First-principles data

optB88-vdW gives a neutral Ge vacancy (4-fold site) in Ba2Pt4NiGe3 [P-4m2, no. 115] (simulation box of 30 atoms) a density of states within about 0.4 eV of the Fermi level of 0.697 states/eV per atom.
r2SCAN+D3(BJ)-ATM predicts that the (100) surface of Ca2Cu2Ga [Immm] (4.2 Å film) has a surface energy of 1.05 J/m².
HSE06 predicts that Ni substituting for Rh in IrRhIn2 [P4/mmm] (1 in 8) has a density of states within about 0.4 eV of the Fermi level of 0.315 states/eV per atom.
r2SCAN gives Co2PtNi4 [Imm2, no. 44] a formation energy of -0.03 eV per atom.